[HSE06] an O vacancy with added F near the interface of amorphous Al2O3 on amorphous SiO2, 2.6 Å into the amorphous Al2O3 from interface 1 (remark: one site in one model; includes a wider rearrangement of the stack; not checked against measurements): dissociation energy for release of a free F atom, defect charge q = -1 in both initial and final states = 7.20 eV, F binding energy with E_F at the conduction band edge of a-Al2O3 (free-atom reference, positive = bound) = 6.65 eV